DFT results

SiO₂ on biaxially strained Si₀.₅Ge₀.₅(001) (in-plane lattice constant of Si), Si dangling bond (backed by two Si and one Ge, a centre of the Pb family) near the interface, 0.9 Å into the Si0.5Ge0.5 from interface 1, total charge 0, reaction: Si-H → bare Si + H in a nearby bond by RPBE + transition-state theory with a kT/h prefactor (remark: one path at one site in one model; more than one step, with one saddle converged; the products have a lower arrangement; the same calculation in HSE06 missed its lab check) -> base-10 logarithm of the reverse rate constant (s⁻¹) including zero-point energy at 125 °C 7.1, base-10 logarithm of the reverse rate constant (s⁻¹) including zero-point energy at 400 °C 9.7
dangling bond on a Ga atom back-bonded to two Sb and one O, near the interface between Al₂O₃ and GaSb(001) terminated by Ga, 0.2 Å into the GaSb from interface 1, the upper cation-terminated (001) face of GaSb against Al2O3, total charge 0, reaction: Ga• + H2O → Ga-OH + H by RPBE + transition-state theory with a kT/h prefactor (remark: one path at one site in one model; more than one step, with one saddle converged; the released atom ends up bonded, not free; the products have a lower arrangement; not checked against measurements) -> base-10 logarithm of the reverse rate constant (s⁻¹) including zero-point energy at 125 °C 6.1, base-10 logarithm of the reverse rate constant (s⁻¹) including zero-point energy at 400 °C 9.1